Calculated properties

We ran vdW-DF3-opt1 on Hf4SrBa3O12 (Amm2) (ε_biax = +3.6% in the (001) plane, all other strains zero) and found that its theoretical VBM–CBM gap is 3.5 eV.

We ran HSE on Ga3ZnPt2Mg3 (P-62m) and found that its formation energy per atom is -0.6 eV atom⁻¹.

We ran LDA (VWN) on HfRuRhGa (F-43m) and found that its mean density of states in a window of roughly ±0.2 eV centred on EF is 0.097 states/eV per atom.

We ran GGA-PBEsol on ordered Sr0.5Ca0.5Te3 (P-4) (remark: doubtful) and found that its ⟨ε∞⟩ is 21.25 and its long-wavelength refractive index n∞ averaged over polarisation directions is 4.610.